DFT results

(101) surface of α-cristobalite SiO$_2$ with a single-silanol density of 4.9 nm⁻², Nb atom (in C16H41N4Nb; bonded to 4 N, and to O of the surface) of reacted Nb(NtBu)(NEt2)3 (turned into C16H41N4Nb (with H2 from the slab, on O)), coverage = 0.61/nm2 by PBEsol ΔSCF on r²SCAN+rVV10 geometries (remark: not checked against measurements; other products may be lower; less sure for a transition metal in a compound) → core-level Nb 3d5/2 binding-energy shift (relative to Nb bonded to 4 N in gaseous Nb(NtBu)(NEt2)3) 1.59 eV
substitutional Ru on the Ni site at the Σ5(310)[001] symmetric tilt grain boundary of CsCl-type NiAl, solute coverage of 1.29 nm⁻² by RPBE (remark: not checked against measurements) → segregation energy from the same sort of site in bulk NiAl (negative if bound) at the most stable site -0.30 eV
hexagonal VN (P$\bar{6}$m2, no. 187), vacancy-mediated migration of Cu, on the N sublattice, in a pair with one N vacancy by optB86b-vdW on r²SCAN geometries (remark: not checked against measurements) → binding energy of the solute–vacancy pair (positive values mean binding) 0.45 eV
gas-phase reaction Al(CH3CH(CH2)CH3)2(hfac) → Al(CH3CH(CH2)CH3)(hfac)(CH3) + CH3CHCH2, hfac: hexafluoroacetylacetonate by rev-vdW-DF2//PBE0-D3(BJ) (remark: not checked against measurements) → reaction enthalpy at 298 K 72.8 kJ/mol